Simulation summary

Within PBEsol, Ca3V2O8 in #12 (uniaxial strain ε = -2.25% along [010]) (remark: doubtful) is found to have a hole conductivity effective mass (directional harmonic mean) of 2.341 m₀.
Within PBEsol, Ba4Ca2SnGeTe8 in #12 (+4.5% [001]/[010] shear strain) (remark: doubtful) is found to have a hole conductivity effective mass (directional harmonic mean) of 0.859 m₀.
Within rVV10, P4S9 in #14 is found to have a hole conductivity effective mass (directional harmonic mean) of 3.150 m₀.
Within PBEsol, PbGe2Br6 in #12 (remark: doubtful: it relaxed to a cell whose proportions differ from the given one's by over 8%) is found to have a hole conductivity effective mass (directional harmonic mean) of 1.949 m₀.
Within r2SCAN, Sc4In2AlN7 in #107 is found to have a hole conductivity effective mass (directional harmonic mean) of 0.641 m₀.
Within PBEsol, Sr4SbNBr2 in #11 is found to have a hole conductivity effective mass (directional harmonic mean) of 0.341 m₀.
Within r2SCAN+D4, C4H8N2O2S in P-1 (remark: doubtful) is found to have a hole conductivity effective mass (directional harmonic mean) of 3.913 m₀.
Within BLYP, RbHgTlCl6 in P312 (remark: doubtful) is found to have a hole conductivity effective mass (directional harmonic mean) of 4.395 m₀.
delafossite CuGaO2 in #166 was studied in HSE06 (remark: doubtful: two programs disagree under PBEsol), where its hole conductivity effective mass (directional harmonic mean) equals 2.315 m₀.
Within PBEsol, delafossite AgInO2 in R-3m (+2.4% shear strain between [11-20] and [0001]) (remark: doubtful: the gap is so narrow that the bands may be inverted) is found to have a hole conductivity effective mass (directional harmonic mean) of 1.129 m₀.
SrPtO3 in #63 was studied in LDA (remark: doubtful), where its hole conductivity effective mass (directional harmonic mean) equals 1.822 m₀.
PbBiAsSe5 in #2 was studied in PBEsol (remark: doubtful), where its hole conductivity effective mass (directional harmonic mean) equals 0.858 m₀.